{"formula": "quartz (silicon dioxide)", "sg": "P3₂21, no. 154", "case": "complex of a fluorine-for-oxygen substitution and fluorine at an interstitial site (F_O–Fᵢ), charge -1, spin 1/2, about C1 symmetry, nucleus: Si with 3 O at 1.63 to 1.65 Å, with the most spin", "xc": "HSE06", "remark": "this charge is never the stable one; the isotropic part lacks core polarization", "isotropic hyperfine constant a(²⁹Si) [MHz]": -1252, "anisotropic ²⁹Si hyperfine constant b (A∥ = a + 2b) [MHz]": -54.1}
{"formula": "4H-SiC", "sg": "P63mc", "case": "Cu on Si's site, 4H polytype, charge -1, spin 1, on the hexagonal site of Si, about C3v symmetry, nucleus: Si with 4 C at 1.84 to 1.90 Å, 3.14 Å from the atom with the most spin, mean of 3 alike", "xc": "r²SCAN on HSE06 geometries", "remark": "not fully relaxed; the isotropic part lacks core polarization", "isotropic hyperfine constant a(²⁹Si) [MHz]": 9.04, "anisotropic ²⁹Si hyperfine constant b (A∥ = a + 2b) [MHz]": 0.25}
{"formula": "c-silicon", "case": "substitutional cobalt impurity (CoSi), charge -1, spin 1, about Cs symmetry, nucleus: Si with 4 Si at 2.34 to 2.36 Å, 5.93 Å from the atom with the most spin", "xc": "HSE06", "remark": "the isotropic part lacks core polarization", "isotropic hyperfine constant a(²⁹Si) [MHz]": -7.26, "anisotropic ²⁹Si hyperfine constant b (A∥ = a + 2b) [MHz]": -0.85}
{"formula": "beta-silicon nitride", "case": "nitrogen-site vacancy (VN), charge -2, spin 1/2, on the N site with 3 Si at a mean 1.74 Å, about Cs symmetry, nucleus: Si with 3 N at 1.79 to 1.82 Å and 1 Si at 2.47 Å, 2.47 Å from the atom with the most spin, mean of 2 alike", "xc": "r²SCAN on HSE06 geometries", "remark": "the isotropic part lacks core polarization", "isotropic hyperfine constant a(²⁹Si) [MHz]": -77.5, "anisotropic ²⁹Si hyperfine constant b (A∥ = a + 2b) [MHz]": -16.5}
{"formula": "zinc-blende SiGe", "sg": "F-43m", "case": "vacancy of Si next to interstitial H, an ordered alloy, charge -1, spin 1, about C3v symmetry, nucleus: Si with 4 Ge at 2.40 to 2.41 Å, 6.19 Å from the atom with the most spin, mean of 6 alike", "xc": "HSE06", "remark": "the isotropic part lacks core polarization", "isotropic hyperfine constant a(²⁹Si) [MHz]": -4.93, "anisotropic ²⁹Si hyperfine constant b (A∥ = a + 2b) [MHz]": -1.11}